Simulation summary

DFT-HSE06 run on TiZnCu2S2Se2 (No. 42) finished: computed bandgap energy = 1.3 eV